bare Si(001)-2×1, band of the bend of GeH bonded to Ge and two Si (2 modes per cell) at the reacting site after the step PH3(g) → PH2* + H* (at the two atoms of one dimer (bare Ge and bare Ge)), in-plane cell area of 2.4 nm² by PBEsol (remark: the product may have lower forms) => intensity-weighted band centre (harmonic) 542 cm^-1
dried amorphous SiO2, with strained, exposed Si and 1.4 free OH per nm², band of the Si-O stretch of OH bonded to Si (mixed with the motion of the slab's own bonds; one mode per cell) at the reacting site before the step O-H* + HfCl4 → O-HfCl3* + HCl, 1.5 nm² cell by r2SCAN+rVV10 (remark: such values missed their lab check in r2SCAN+rVV10; one small patch, and a learned potential made the glass) => harm. freq. 955 cm^-1, ω_harm (D in place of H) 933 cm^-1
beta-Si3N4 [P63/m], Mg on Si's site next to P on Si's site, charge -1, C1 symmetry, local vibrational mode: the 2nd highest of 4 found about its light atoms, mostly of atoms other than the defect's P by PBEsol at r2SCAN's lattice (remark: further local modes may be missing) => harm. freq. 1182 cm^-1